compound & method & remark & result \\
\hline
the reaction NO* → N* + O* on Ir(111) & harmonic transition-state theory on RPBE//rev-vdW-DF2 & - & log₁₀ of the forward rate constant kf (s⁻¹) at 200 °C -0.8; log₁₀ of the forward rate constant kf (s⁻¹) at 300 °C 1.6; log₁₀ of the forward rate constant kf (s⁻¹) at 400 °C 3.3; base-10 logarithm of the per-site reverse rate constant in s⁻¹ at 300 °C and unit coverages -5.0 \\
reaction Mo(Cp)* + H* → Mo* + CpH* on Si-terminated hexagonal MoSi2(10-11) & harmonic transition-state theory on optB88-vdW//rev-vdW-DF2 & the same calculation in rev-vdW-DF2 missed its lab check on barriers; only an estimate, as no saddle converged & log10 of the forward reaction rate per site in s⁻¹ at unit coverages and 200 °C -19.3; log10 of the forward reaction rate per site in s⁻¹ at unit coverages and 300 °C -13.6; log10 of the forward reaction rate per site in s⁻¹ at unit coverages and 400 °C -9.5; base-10 logarithm of the per-site reverse rate constant in s⁻¹ at 300 °C and unit coverages 3.4 \\